Calculated properties

crystal & symmetry & system & method & remark & ⁴⁷Ti hyperfine matrix eigenvalue with the smallest absolute value [MHz] & ⁴⁷Ti principal hyperfine coupling constant (intermediate in magnitude) [MHz] & ⁴⁷Ti hyperfine matrix eigenvalue with the largest absolute value [MHz] & core-polarization contribution to the ⁴⁷Ti isotropic hyperfine coupling [MHz] \\
\hline
tetragonal SrTiO3 & I4/mcm & nickel incorporated on the titanium sublattice (Ni_{Ti}), charge -1, spin 1/2, about C1 symmetry, nucleus: Ti with 6 O at 1.84 to 2.04 Å, 3.88 Å from the atom with the most spin, mean of 2 alike & hybrid DFT (HSE06) & hardly checked against measurements for such a metal; some of the distortion may be the host's own & -5.90 & -5.95 & -8.76 & 0.90 \\
anatase TiO2 & I41/amd & Y on Ti's site next to interstitial H, charge +1, spin 1/2, about Cs symmetry, nucleus: Ti with 6 O at 1.82 to 2.13 Å, 2.13 Å from the atom with the most spin & hybrid DFT (HSE06) & a lower, rearranged state exists & 2.52 & 2.88 & 3.05 & -0.97 \\